WVS3Se (space group P3m1) by GGA-PBE -> density of states within about 0.4 eV of the Fermi level 0.249 states/eV per atom, spin polarisation near the Fermi level -17.50 %, largest spin moment on one atom 0.977 μB